* Ca2Au3Zn4Al (P-4m2), neutral aluminum-on-gold antisite (5-fold site), 30-atom supercell: optB88-vdW density of states N(E) averaged over approximately EF ± 0.4 eV 0.427 states/eV per atom
* cupric molybdate-III, hydrogen atom occupying an oxygen lattice site (next to 1 Cu and 2 Mo), 12.5% H substitution: DFT-HSE06 (remark: not the ground state) theoretical energy gap between occupied and unoccupied states 1.535 eV, net spin magnetisation per cell 1 μB, maximum local spin moment 0.765 μB